r2SCAN+rVV10 run on vacuum-separated HfO2 (011) slab containing 8 cation planes and constructed from the non-centrosymmetric orthorhombic structure (space group Pca2_1), polar axis c, with 1 × (O replaced by 2 Cl) on each face per 37 Å² cell (remark: not checked against measurements; it may have no barrier to the lower form; only metastable) finished: mean bond length of Cl bound to 1 cation (at the polarization's negative face) = 2.35 Å, mean Bader charge of Cl bound to 1 cation (at the polarization's negative face) = -0.63 e, average metal–chlorine bond distance for Cl bonded to 2 cations at the negatively poled surface = 2.69 Å, ⟨q_Bader⟩ of Cl bound to 2 cations at the P− face = -0.69 e, average metal–oxygen bond distance for O bonded to 3 cations at the negatively poled surface = 2.08 Å, ⟨q_Bader⟩ of O bound to 3 cations at the P− face = -1.28 e
r2SCAN+rVV10 run on m-Hf0.5Zr0.5O2 (111) slab in vacuum (P21/c, 5 cation layers), Hf and Zr in alternate planes, with 1 HCl taken up on each face per 49 Å² cell (remark: not checked against measurements; sensitive to the arrangement of H) finished: mean bond length of Cl bound to 1 cation (at the face with the higher vacuum level) = 2.50 Å, mean Bader charge of Cl bound to 1 cation (at the face with the higher vacuum level) = -0.68 e, mean M–(μ_2-O) bond distance on the face with the higher vacuum energy level = 2.01 Å, average net Bader charge of O with 2 cation neighbors at the face with the higher E_vac = -1.28 e, mean M–(μ_3-O) bond distance on the face with the higher vacuum energy level = 2.13 Å, average net Bader charge of O with 3 cation neighbors at the face with the higher E_vac = -1.32 e
r2SCAN+rVV10 run on vacuum-separated ZrO2 (101) slab containing 8 cation planes and constructed from the non-centrosymmetric orthorhombic structure (space group Pca2_1), polar axis c, with 1 HCl taken up on each face per 37 Å² cell, faces named by its polarization as cut (remark: not checked against measurements; the film left that phase as it relaxed, and what it became depends on the search) finished: mean bond length of Cl bound to 1 cation (at the polarization's negative face) = 2.55 Å, mean Bader charge of Cl bound to 1 cation (at the polarization's negative face) = -0.72 e, average metal–oxygen bond distance for O bonded to 3 cations at the negatively poled surface = 2.10 Å, ⟨q_Bader⟩ of O bound to 3 cations at the P− face = -1.30 e, average M–OH bond length for OH attached to 1 metal center at the P− surface = 1.93 Å, Bader charge averaged over OH species bonded to 1 cation at the surface with negative bound charge = -0.63 e
r2SCAN+rVV10 run on isolated slab of 4 cation layers cleaved from bulk rutile SnO2 (P42/mnm) along the (110) plane, 2×1 cell, with 2 HCl taken up on each face per 43 Å² cell (remark: not checked against measurements) finished: average bond length d of surface Cl atoms with 1 cation neighbor = 2.39 Å, mean q_Bader of surface Cl bound to 1 cation = -0.58 e, mean d(M–O_3c) at the surface = 2.06 Å, ⟨q_Bader⟩ of surface O_3c = -1.30 e, mean surface M–(μ_2-OH) distance = 2.11 Å, average Bader charge on surface OH groups coordinated to 2 metal atoms = -0.63 e